DFT results

According to PBE+D3(BJ), AlIn7P8 (space group P-6m2) has a cell volume per atom of 27.7 Å³ per atom. At the GGA-PBEsol level, orthorhombic ZnGeN2 (space group Pna21) (-3% biaxial strain in the (001) plane) shows a longest Ge bond length in the first coordination shell of 1.858 angstrom. According to GGA-PBE, SnGe$_{4}$C (space group P3m1) has a lowest zone-center optical phonon frequency (negative if imaginary) of 43.46 cm-1. At the MACE-MPA-0+D3(BJ) (machine-learned potential) level, Mg$_{5}$Zn$_{2}$O$_{7}$ (space group C2/m) shows a bulk modulus K of 165 GPa.